{"compound": "CuNbO3F", "space_group": "No. 2", "method": "r²SCAN, with a whole hole", "O K-edge XANES first-peak cross section (full core hole) [Mb]": 0.901, "position of the first O K-edge XANES peak (full core hole) [eV]": 531.06, "first-inflection energy of the oxygen K absorption edge with a full 1s core hole [eV]": 530.4, "energy of the strongest O K-edge peak (full core hole) [eV]": 534.8}
{"compound": "CuPO3F", "space_group": "P-1", "method": "r²SCAN, with a whole hole", "O K-edge XANES first-peak cross section (full core hole) [Mb]": 0.138, "position of the first O K-edge XANES peak (full core hole) [eV]": 530.87, "first-inflection energy of the oxygen K absorption edge with a full 1s core hole [eV]": 530.2, "energy of the strongest O K-edge peak (full core hole) [eV]": 538.0}
{"compound": "Cu3Mo2O8(OH)2", "space_group": "No. 2", "method": "r²SCAN, with a whole hole", "O K-edge XANES first-peak cross section (full core hole) [Mb]": 0.910, "position of the first O K-edge XANES peak (full core hole) [eV]": 530.94, "first-inflection energy of the oxygen K absorption edge with a full 1s core hole [eV]": 529.5, "energy of the strongest O K-edge peak (full core hole) [eV]": 530.9}
{"compound": "Ba2GdCu3O6", "space_group": "P4/mmm", "method": "r²SCAN, with a whole hole", "O K-edge XANES first-peak cross section (full core hole) [Mb]": 0.467, "position of the first O K-edge XANES peak (full core hole) [eV]": 530.16, "first-inflection energy of the oxygen K absorption edge with a full 1s core hole [eV]": 529.0, "energy of the strongest O K-edge peak (full core hole) [eV]": 535.6}
{"compound": "LiCrPO4", "space_group": "P21/m", "method": "r²SCAN, with a whole hole", "O K-edge XANES first-peak cross section (full core hole) [Mb]": 1.653, "position of the first O K-edge XANES peak (full core hole) [eV]": 537.07, "first-inflection energy of the oxygen K absorption edge with a full 1s core hole [eV]": 533.0, "energy of the strongest O K-edge peak (full core hole) [eV]": 537.1}
{"compound": "rhombohedral LaFeO3", "method": "r²SCAN, with a whole hole", "O K-edge XANES first-peak cross section (full core hole) [Mb]": 1.008, "position of the first O K-edge XANES peak (full core hole) [eV]": 534.1, "first-inflection energy of the oxygen K absorption edge with a full 1s core hole [eV]": 529.6, "energy of the strongest O K-edge peak (full core hole) [eV]": 534.1}
{"compound": "BaTm2NiO5", "space_group": "No. 71", "method": "r²SCAN, with a whole hole", "O K-edge XANES first-peak cross section (full core hole) [Mb]": 1.112, "position of the first O K-edge XANES peak (full core hole) [eV]": 536.11, "first-inflection energy of the oxygen K absorption edge with a full 1s core hole [eV]": 530.5, "energy of the strongest O K-edge peak (full core hole) [eV]": 536.1}
{"compound": "β′-LiNiPO4", "method": "r²SCAN, with a whole hole", "O K-edge XANES first-peak cross section (full core hole) [Mb]": 0.211, "position of the first O K-edge XANES peak (full core hole) [eV]": 532.49, "first-inflection energy of the oxygen K absorption edge with a full 1s core hole [eV]": 532.0, "energy of the strongest O K-edge peak (full core hole) [eV]": 536.3}
{"compound": "KCu2H3P2O8F2", "space_group": "C2/m", "method": "r²SCAN, with a whole hole", "O K-edge XANES first-peak cross section (full core hole) [Mb]": 1.281, "position of the first O K-edge XANES peak (full core hole) [eV]": 535.9, "first-inflection energy of the oxygen K absorption edge with a full 1s core hole [eV]": 534.9, "energy of the strongest O K-edge peak (full core hole) [eV]": 535.9}